Calculated properties

crystal; space group; method; result
Mo2HoKO8; Pbcn; r²SCAN; "Mo rms displacement from equilibrium along a, ⟨u_a²⟩^(1/2), at 298 K 0.082 Å; root mean square displacement (RMSD) of Mo along the crystallographic b axis at 298 K 0.093 Å; Mo c-axis RMS displacement at 298 K 0.105 Å; O rms displacement from equilibrium along a, ⟨u_a²⟩^(1/2), at 298 K 0.114 Å; root mean square displacement (RMSD) of O along the crystallographic b axis at 298 K 0.116 Å; O c-axis RMS displacement at 298 K 0.118 Å"
MoSnInO6; P4_2nm; r²SCAN+U; "In c-axis RMS displacement at 298 K 0.056 Å; u_rms,⊥c(In, 298 K) 0.066 Å; Sn c-axis RMS displacement at 298 K 0.053 Å; u_rms,⊥c(Sn, 298 K) 0.060 Å; Mo c-axis RMS displacement at 298 K 0.051 Å; u_rms,⊥c(Mo, 298 K) 0.056 Å"
BiK2F5; Pnma; r²SCAN; "K rms displacement from equilibrium along a, ⟨u_a²⟩^(1/2), at 298 K 0.144 Å; root mean square displacement (RMSD) of K along the crystallographic b axis at 298 K 0.140 Å; K c-axis RMS displacement at 298 K 0.144 Å; Bi rms displacement from equilibrium along a, ⟨u_a²⟩^(1/2), at 298 K 0.118 Å; root mean square displacement (RMSD) of Bi along the crystallographic b axis at 298 K 0.091 Å; Bi c-axis RMS displacement at 298 K 0.113 Å"
Er2Se3O9; P-1; r²SCAN; "Er rms displacement from equilibrium along a, ⟨u_a²⟩^(1/2), at 298 K 0.076 Å; root mean square displacement (RMSD) of Er along the crystallographic b axis at 298 K 0.089 Å; Er c-axis RMS displacement at 298 K 0.084 Å; Se rms displacement from equilibrium along a, ⟨u_a²⟩^(1/2), at 298 K 0.091 Å; root mean square displacement (RMSD) of Se along the crystallographic b axis at 298 K 0.092 Å; Se c-axis RMS displacement at 298 K 0.082 Å"